Calculated properties

* clean ruthenium (0001) surface, ordered monolayer of the alkyne C12H5F17 (R-C≡CH → RCC* + ½ H2, R = 1H,1H,2H,2H-perfluorodecyl), 2.27 molecules/nm², 1 per cell: rev-vdW-DF2 number of gauche bonds in the tails 0 per cell, mean number of bonds to the surface 6 per molecule, mean bond length from the molecule's C to the surface's Ru 2.17 Å
* bare monoclinic ZrO2(001), ordered monolayer of the alcohol C8H18O (R-OH → RO* + H*, R = octyl, H* on a surface anion), 2.48 molecules per nm², 2 per cell: rev-vdW-DF2 number of gauche bonds in the tails 0 per cell, mean number of bonds to the surface 2 per molecule, mean bond length from the molecule's O to the surface's Zr 2.17 Å
* unmodified RuAl (110) surface, ordered monolayer of the thiol C11H24S (R-SH → RS* + ½ H2, R = undecyl), 3.99 molecules/nm², 1 per cell: rev-vdW-DF2 (remark: r2SCAN+rVV10's magnetism here may be an artefact) number of gauche bonds in the tails 0 per cell, mean number of bonds to the surface 2 per molecule, mean bond length from the molecule's S to the surface's Ru 2.33 Å
* clean nickel (111) surface, ordered monolayer of the amine C10H6F17N (R-NH2 → RNH2*, R = 1H,1H,2H,2H-perfluorodecyl), 2.75 molecules/nm², 1 per cell: rev-vdW-DF2 number of gauche bonds in the tails 0 per cell, mean number of bonds to the surface 1 per molecule, bond length from the molecule's N to the surface's Ni 2.02 Å